Calculated properties

crystal  symmetry  case  theory  result  observed
MgMo3S4  P-1  -  r2SCAN  crystal density 5.15 g/cc; energy relative to competing phases -16 meV per atom; cohesive energy Ec 4.79 eV/atom  -
monoclinic Dy4Te3S3  C2  nonmagnetic calculation  r2SCAN  crystal density 5.97 g/cc  -
Ti3GeO8  C222  -  r2SCAN+rVV10  crystal density 4.29 g/cc; energy relative to competing phases 39 meV per atom; cohesive energy Ec 6.44 eV/atom  -
cubic VCu63  Fm-3m  nonmagnetic calculation  r2SCAN  crystal density 9.16 g/cc; cohesive energy Ec 3.89 eV/atom; N(EF) 0.50 per eV per atom  -
GaAlN2  P3m1  -  r2SCAN+rVV10  crystal density 4.77 g/cc; energy relative to competing phases 8 meV per atom; cohesive energy Ec 5.28 eV/atom  -
cubic MgZn3S4  P-43m  -  r2SCAN  crystal density 3.57 g/cc; energy relative to competing phases 18 meV per atom; cohesive energy Ec 3.37 eV/atom  -
orthorhombic Ho5Pt2Te2  Cmce  -  r2SCAN  crystal density 10.48 g/cc; energy relative to competing phases -1 meV per atom; N(EF) 0.72 per eV per atom  -
Ca3In2O6  Pmc21  -  r2SCAN  crystal density 5.07 g/cc  -
monoclinic Sc2GaTe  C2/m  -  r2SCAN  crystal density 4.93 g/cc; energy relative to competing phases 176 meV per atom; cohesive energy Ec 4.14 eV/atom; N(EF) 0.59 per eV per atom  -
tetragonal LaCo2B2  I4/mmm  -  r2SCAN  crystal density 7.01 g/cc; energy relative to competing phases -56 meV per atom; cohesive energy Ec 5.59 eV/atom; N(EF) 0.40 per eV per atom  -
orthorhombic GdV2O4  Pnma  -  r2SCAN+rVV10  crystal density 7.09 g/cc; energy relative to competing phases 41 meV per atom; cohesive energy Ec 6.64 eV/atom  -
monoclinic Zr2Fe2Ge2C  C2/m  -  r2SCAN  crystal density 7.27 g/cc; energy relative to competing phases 45 meV per atom; cohesive energy Ec 5.68 eV/atom; N(EF) 0.26 per eV per atom  -
monoclinic Cs8Hg7TiH8F48  Cm  -  r2SCAN  crystal density 4.85 g/cc; energy relative to competing phases 3 meV per atom; cohesive energy Ec 2.92 eV/atom  -
hexagonal BaGaSi  P-6m2  -  r2SCAN  crystal density 4.87 g/cc; energy relative to competing phases -6 meV per atom; cohesive energy Ec 3.74 eV/atom; N(EF) 0.40 per eV per atom  -
tetragonal Ni3P  -  -  r2SCAN  crystal density 8.08 g/cc; energy relative to competing phases -16 meV per atom; cohesive energy Ec 4.77 eV/atom; N(EF) 0.54 per eV per atom  density = 7.66 g/cm³ (X-ray)
rhombohedral Zr5Sn2C3  R-3m  -  PBEsol  crystal density 7.29 g/cc; energy relative to competing phases -2 meV per atom; N(EF) 0.29 per eV per atom  -
tetragonal SrMg6In2  P4/mmm  -  r2SCAN  crystal density 3.31 g/cc; energy relative to competing phases 14 meV per atom; cohesive energy Ec 2.07 eV/atom; N(EF) 0.38 per eV per atom  -
Ga2Sn2O7  P21/c  -  r2SCAN+rVV10  crystal density 5.49 g/cc; energy relative to competing phases 259 meV per atom; cohesive energy Ec 4.73 eV/atom  -
cubic Zr32C31  Pm-3m  -  r2SCAN  crystal density 6.53 g/cc; energy relative to competing phases 0 meV per atom; cohesive energy Ec 7.64 eV/atom; N(EF) 0.14 per eV per atom  -
orthorhombic NbPt3  Pmmn  -  r2SCAN  crystal density 18.00 g/cc; energy relative to competing phases -77 meV per atom; cohesive energy Ec 6.57 eV/atom; N(EF) 0.56 per eV per atom  -
Co11Ga24P  I4/mmm  -  r2SCAN  crystal density 7.31 g/cc; energy relative to competing phases 94 meV per atom; cohesive energy Ec 3.56 eV/atom; N(EF) 0.45 per eV per atom  -
La3In4Ge  I4/mcm  -  r2SCAN+rVV10  crystal density 6.98 g/cc; energy relative to competing phases 12 meV per atom; cohesive energy Ec 4.16 eV/atom; N(EF) 0.70 per eV per atom  -
TiMoB  Cmcm  -  r2SCAN+rVV10  crystal density 7.09 g/cc; energy relative to competing phases 3 meV per atom; cohesive energy Ec 6.38 eV/atom; N(EF) 0.47 per eV per atom  -
AuIn31Te16Se32  Cm  -  r2SCAN+rVV10  crystal density 5.16 g/cc; energy relative to competing phases 34 meV per atom; cohesive energy Ec 3.20 eV/atom; N(EF) 0.00 per eV per atom  -
orthorhombic NH4SnI3  Pnma  -  r2SCAN+rVV10  crystal density 4.20 g/cc; energy relative to competing phases 1 meV per atom; cohesive energy Ec 2.95 eV/atom  -
SbSe  P-3m1  -  r2SCAN+D4  crystal density 5.90 g/cc; energy relative to competing phases 23 meV per atom; N(EF) 0.03 per eV per atom  -
orthorhombic ZnGaAsS  Pmn21  -  r2SCAN  crystal density 4.74 g/cc; energy relative to competing phases 38 meV per atom; cohesive energy Ec 3.20 eV/atom  -
tetragonal Ta3NbSe2  P4mm  -  vdW-DF-cx  crystal density 11.92 g/cc; energy relative to competing phases 4 meV per atom; N(EF) 0.58 per eV per atom  -
rhombohedral Mn2Se3  R-3  -  r2SCAN  crystal density 5.37 g/cc; energy relative to competing phases 26 meV per atom; cohesive energy Ec 3.56 eV/atom; N(EF) 0.46 per eV per atom  -
tetragonal BaAg2Ge2  I4/mmm  -  r2SCAN+rVV10  crystal density 7.33 g/cc; energy relative to competing phases 13 meV per atom; cohesive energy Ec 3.71 eV/atom; N(EF) 0.34 per eV per atom  -
FeSi-type RuGe  -  -  r2SCAN  crystal density 10.08 g/cc; energy relative to competing phases 8 meV per atom; cohesive energy Ec 5.34 eV/atom  -
CaMg2Cu2  Cmmm  -  r2SCAN  crystal density 3.58 g/cc; energy relative to competing phases 41 meV per atom; cohesive energy Ec 2.75 eV/atom; N(EF) 0.43 per eV per atom  -